- Ga$_4$Y$_2$Ba$_6$O$_{15}$ in P2/c: r²SCAN electrons per atom (filled shells, Ba 5p) 5.9, band centre from the valence band top (filled shells, Ba 5p) -10.44 eV, electrons per atom (filled shells, Y 4d) 1.3, band centre from the valence band top (filled shells, Y 4d) -2.02 eV, electrons per atom (filled shells, Ga 4s) 0.5, band centre from the valence band top (filled shells, Ga 4s) -4.87 eV
- BaCaAsF in P4/nmm: r²SCAN+rVV10 electrons per atom (filled shells, Ba 5p) 6.0, band centre from the valence band top (filled shells, Ba 5p) -12.66 eV, electrons per atom (filled shells, As 4s) 1.8, band centre from the valence band top (filled shells, As 4s) -8.74 eV, electrons per atom (filled shells, As 4p) 4.9, band centre from the valence band top (filled shells, As 4p) -0.60 eV
- Sc9Ga3O2 in P-3m1: r²SCAN electrons per atom (filled shells, O 2p) 4.9, band centre from the Fermi level (filled shells, O 2p) -7.10 eV
- Ir$_5$V$_3$ in Cmmm: r²SCAN electrons per atom (filled shells, V 3d) 3.8, band centre from the Fermi level (filled shells, V 3d) -2.44 eV, electrons per atom (filled shells, Ir 5d) 7.9, band centre from the Fermi level (filled shells, Ir 5d) -3.73 eV